crystal  symmetry  system  theory  remark  result
single Mn adatom at a close-packed step on vicinal Pt(100)  -  -  transition-state theory on PBEsol with r2SCAN+rVV10's prefactor  the same calculation in r2SCAN+rVV10 missed its lab check on barriers  rate constant k(25 °C) per path for terrace hops 0.00030 s⁻¹; rate constant k(100 °C) per path for terrace hops 0.53 s⁻¹; rate constant k(250 °C) per path for terrace hops 2600 s⁻¹; rate constant k(400 °C) per path for terrace hops 290000 s⁻¹
GaP (gallium phosphide)  -  Os atom occupying a Ga lattice site (OsGa), charge 0, spin 1/2, about C3v symmetry, nucleus: P with 4 Ga at 2.36 Å, 5.88 Å from the atom with the most spin, mean of 3 alike  r2SCAN on HSE06 geometries  -  spin density integrated over the atom's Voronoi cell 0.012 electrons
β-Si3N4  P63/m  C on Si's site next to Ti on Si's site, net spin 0 μB at charge 0 and 1 μB at charge -1, in a metastable form at charge 0  DFT (r2SCAN)  such values missed their lab check  energy released on relaxing charge state 0 from the equilibrium geometry of charge state -1 to its own 0.65 eV; dimensionless Huang–Rhys coupling constant S for the defect relaxing in charge state 0 from its charge -1 geometry 8.7; effective harmonic phonon energy of the q = 0 potential energy curve in the 0/-1 configuration coordinate diagram 62 meV; energy released on relaxing charge state -1 from the equilibrium geometry of charge state 0 to its own 0.55 eV; dimensionless Huang–Rhys coupling constant S for the defect relaxing in charge state -1 from its charge 0 geometry 7.2; effective harmonic phonon energy of the q = -1 potential energy curve in the 0/-1 configuration coordinate diagram 61 meV
Zn2SnO4 (P4122) with Ta on 12.5% of the Zn sites (3.1×10²¹ cm⁻³)  -  periodic array of neutral dopants, site beside 6 O, at the undoped r2SCAN lattice, site symmetry 1, no spin-orbit coupling  LAK on r2SCAN geometries  not checked against measurements; its carriers are neither clearly free nor bound  first moment of the minority-spin Ta d-derived conduction-band level, measured from the VBM 5.54 eV; bottom of the minority-spin tantalum d level in the conduction band above the valence band edge 4.88 eV; top of the minority-spin Ta d-derived conduction-band states, measured from the valence band maximum 6.29 eV; filling of the minority-spin CB level with Ta d character 0.0 %; minority-spin Ta d conduction-band level weight on Ta 49 %
missing O atom near the interface of amorphous La2O3 with amorphous SiO2  -  distance to interface 2 = 1.5 Å, in a-La2O3, La coordination number 4  hybrid DFT (HSE06)  one site in one model  net spin polarization N↑ − N↓ in charge state +2 0.00 μ_B; closest La–La distance across the vacancy at charge +2 3.76 angstrom
reaction of adsorbed Mo(NH2)Br4 with adsorbed H to produce adsorbed Mo(NH2)Br3 and HBr on the Mo/N-terminated (001) surface of β-Mo2N  -  -  harmonic transition-state theory on RPBE//rev-vdW-DF2  the path's real top is probably higher; only an estimate, as no saddle converged  base-10 logarithm of the per-site forward rate constant in s⁻¹ at 200 °C and unit coverages -13.3; base-10 logarithm of the per-site forward rate constant in s⁻¹ at 300 °C and unit coverages -8.5; base-10 logarithm of the per-site forward rate constant in s⁻¹ at 400 °C and unit coverages -5.1; base-10 logarithm of the per-site reverse rate constant in s⁻¹ at 300 °C and unit coverages 2.0
H-covered Si(110) with one adatom bound to each topmost Si  -  etch step (*Si)SiF3 + HCl(g) → *SiH + SiClF3(g) (HCl breaking the last Si-Si back bond; once the site has reacted with 2 HF), 1.25 nm² surface cell  RPBE//r2SCAN+rVV10  not checked against measurements  reactant adsorption energy (negative if bound) 0.02 eV
amorphous HfO2 with 6.7 OH groups/nm²  -  intact adsorbed 3-hexyne, coverage 0.84 × 10¹⁴ cm⁻²  r2SCAN on r2SCAN+rVV10 geometries  one small patch, and a learned potential made the glass  ΔE_vac (adsorbate-covered minus adsorbate-free surface) -0.15 eV
reaction Ti(CH3)Cl3* → Ti(CH3)Cl2* + Cl* on Al-terminated γ-TiAl(110) precovered with 8.8 Cl per nm²  -  surface cell area 1.37 nm²  r2SCAN+rVV10//rev-vdW-DF2  the same calculation in rev-vdW-DF2 missed its lab check on clean surfaces' barriers; the surface itself rearranges; counts from the reactant's rearranged layer; the top may be too high, as its layer is in a higher form than the reactant's; the search may have missed a lower arrangement of the layer; may include a further rebuilding of the surface; the layer is metastable; only an estimate, as no saddle converged; the slab's lower magnetic state isn't used  transition-state level on the energy profile, with the gas-phase reactant as zero 2.22 eV
the aqueous cleavage of the Si-O bond of Si(OH)F2-OSiH3 (a cluster model of SiO2) by HF with H3PO4  -  3 further explicit waters, etchant at 1 mol/L, its parts already together, associative path  LC-ωPBE-D3(BJ)/SMD//B3LYP-D4  this method missed its lab check  Δ‡G at 25 °C (greatest increase from the reactants or any preceding local minimum) 41.1 kJ/mol; log10 of the reaction rate per bond in 1/s from the Eyring equation at 25 °C with the preassociated etchant complex at 1 M 5.6
O vacancy near an interface of the Hf0.5Zr0.5O2/SiO2/Si(001) stack  -  0.6 Å into the amorphous SiO2 from interface 2, the first interface of SiO2 with Hf0.5Zr0.5O2, at a site bonded to 2 Si  DFT (r2SCAN)  one site in one model; shallow levels aren't counted  stable charge state throughout the Si band gap 0.00 e
amorphous Ga-Zn-O with Ga:Zn = 5:1  -  O atom (bonded to 4 Ga; to 3 Ga without the defect; 2.82 Å from the defect) at interstitial H (charge -1; as H on metal; nearest metals Ga at 1.6 Å, Zn at 2.0 Å, Ga at 3.1 Å, Zn at 3.1 Å and Zn at 3.2 Å)  HSE06 on r2SCAN geometries  such values missed their lab check; a learned potential made the glass; usually not the lowest form at this charge; includes a lasting rearrangement of the glass  ¹⁷O quadrupole coupling constant (C_Q) 2.40 MHz
Pca2₁ HfO2 with 6.25% La on cation sites and compensating vacancies on 1.56% of O sites, dopants filling adjacent cation planes perpendicular to the b axis in turn  -  unclamped Hf30La2O63 supercell, homogeneous polarization inversion via centrosymmetric Pbcm, O shifting across the cation planes  DFT (PBEsol)  not checked against measurements  ΔEsw (switching barrier) 162.4 meV per formula unit; E_reversed − E_initial (dopants fixed in place) -0.2 meV per formula unit; Ps along c (ΔP/2) 66.8 μC cm⁻²
clean (100) facet of the cubic polymorph of TaN (distorted structure)  -  N atom (bonded to 2 N, and to Ta of the surface) of intact adsorbed benzotriazole, coverage 0.65 × 10¹⁴ cm⁻²  r2SCAN on r2SCAN+rVV10 geometries  the thin slab distorts; the surface is metastable, as it has a lower form  Bader charge on N in the ground state -0.45 e; final-state Bader charge of N, including the core-hole charge -0.53 e; core-hole-induced increase in the adsorbate's Bader electron count (overestimates CT) 0.69
SiH2Cl2 adsorbed on a bare IrO2(110) slab  -  associative (non-dissociative) adsorption at 0.83 nm⁻²  vdW-DF2  the thin slab distorts; at best metastable, as a reacted form is lower in r2SCAN+rVV10  minimum Cl-Ir distance between adsorbate Cl and surface Ir 2.60 angstrom
SiH3 adsorbed on Si-terminated NiSi2(111) precovered with 15.6 Ni per nm²  -  1.15 nm² cell  r2SCAN+rVV10//rev-vdW-DF2  the same calculation in rev-vdW-DF2 missed its lab check on clean surfaces  E_form using SiH4 gas and H2 gas as references -2.16 eV; change in adsorption energy relative to the clean surface (positive = weaker binding) -1.41 eV
Ir_i in amorphous GeS2  -  charge state +1, EF at midgap, averaged over the lowest-energy site of each cell  DFT (r2SCAN)  not checked against measurements; a learned potential made the glass; the guest binds to a flaw of the glass in some cells; the glass settled further in some cells  solution energy relative to bulk Ir 0.46 eV; dissolution energy with respect to a free Ir atom -6.64 eV
tetragonal NbAl3 (niobium trialuminide)  I4/mmm  Ir atom occupying an Al lattice site (IrAl), lowest-energy inequivalent site  DFT (r2SCAN)  -  net Bader charge of iridium -3.80 e; local magnetic moment on Ir 0 μ_B; Ω_rel 1.0 Å^3; shortest Ir-Al interatomic distance 2.62 angstrom; shortest Ir-Nb interatomic distance 2.95 angstrom
uncovered (111) face of CoSi2 with a terminal silicon–cobalt–silicon trilayer  -  C atom (bonded to 3 H and N; one of 8 alike) of intact adsorbed Zr(NMe2)4, coverage 0.91 × 10¹⁴ cm⁻²  RPBE ΔSCF on r2SCAN+rVV10 geometries  not checked against measurements  core-level C 1s binding-energy shift (relative to C bonded to 3 H and N in gaseous Zr(NMe2)4, a mean over 8 such atoms, after adding the adsorbate-free surface's work function) -0.34 eV
SiH2I adsorbed on a Co/Si-terminated CoSi(100) slab already carrying 0.6 iPr-dad per nm²  -  1.56 nm² cell, iPr-dad: 1,4-diisopropyl-1,4-diazabutadiene  rev-vdW-DF2  this method missed its lab check on clean surfaces  formation energy w.r.t. SiH4(g) + HI(g) + H2(g) -2.88 eV
NbSi2  P6222  interstitial Ti  RPBE on r2SCAN geometries  not checked against measurements  solution energy of Ti relative to bulk Ti 3.76 eV
CH3F adsorbed on a Si-terminated ZrSi2(021) slab (axes c < a < b)  -  -  optB88-vdW//rev-vdW-DF2  the same calculation in rev-vdW-DF2 missed its lab check  E_ads (negative if bound) -0.35 eV; formation energy w.r.t. CH4(g) + HF(g) + H2(g) 0.73 eV
amorphous In-Ga-O with In:Ga = 1:2  -  O atom (neighbours Ga at 1.85 Å (which has 4 O), Ga at 1.86 Å (4 O), Ga at 1.96 Å (5 O); 3.0 Å from the defect) at an O vacancy (charge +2; the missing O was bonded to 3 Ga; nearest metals Ga at 2.2 Å, Ga at 2.6 Å, Ga at 2.6 Å, Ga at 3.1 Å and Ga at 3.2 Å), spectral broadening 1 eV, measured ZnO peak used as the energy calibration standard  r2SCAN with a full core hole  such values missed their lab check; a learned potential made the glass; includes a lasting rearrangement of the glass  O K-edge absorption threshold (taken at a cross-section of 0.25 Mb) 532.49 eV; normalized first moment of the O K-edge XAS spectrum over 528–548 eV 538.96 eV; energy of the 1st of 2 peaks in the oxygen K-edge X-ray absorption spectrum 535.2 eV; O K-edge photoabsorption peak location (no. 2 of 2) 547.1 eV
4H-SiC(000-1) with a full H monolayer on the surface C atoms, after 12.2 nm⁻² of the H have been replaced by F  -  reaction H(surface) + 1/2 F2(g) → F(surface) + 1/2 H2(g), 0.98 nm² surface cell  RPBE//r2SCAN+rVV10  r2SCAN+rVV10 missed its lab check on metals; a rebuilt layer, which a real surface needn't reach; on the hexagonally stacked one of this polytype's two terraces  mean reaction energy between zero coverage and this coverage -2.56 eV